Q: What does r2SCAN give for orthorhombic FeNaS<sub>2</sub> (No. 33)?
A: The largest site-resolved magnetic moment is 3.42 μB, the net magnetization is 0.00 T and the energy of the lowest non-ferromagnetic order relative to the ferromagnetic state is -507 meV per magnetic atom.

Q: What does r2SCAN give for Na2TlGdO4 (Fmmm)?
A: The cell volume per atom is 14 Å³/atom.